Computed values

## am-SiO2 with a surface concentration of 4.1 Si-CH3 moieties per nm², C atom (in C3H6O; bonded to 3 H and C; one of 2 alike) of reacted acetone (turned into C4H9O (with CH3 from the slab, on Si)), coverage 0.69 per nm²
PBEsol ΔSCF on r2SCAN+rVV10 geometries results
remark: not checked against measurements; one small patch, and a learned potential made the glass; other products may be lower
core-level C 1s binding-energy shift (relative to C bonded to 3 H and C in gaseous acetone): -1.28 eV